Calculated properties

beta-Si3N4, nitrogen–silicon divacancy, charge 0, spin 1/2, on the N site with 3 Si at a mean 1.73 Å, about Cs symmetry, nucleus: Si with 4 N at 1.70 to 1.77 Å, 3.41 Å from the atom with the most spin, mean of 2 alike by DD-PBE0 on HSE06 geometries -> net spin on the atom (in its Voronoi cell) 0.000 electrons
monoclinic HfO2, Zr-on-Hf substitution, charge -1, spin 1/2, about C1 symmetry, nucleus: Zr with 7 O at 2.11 to 2.30 Å, part of the defect and with the most spin by r2SCAN on HSE06 geometries -> net spin on the atom (in its Voronoi cell) 0.384 electrons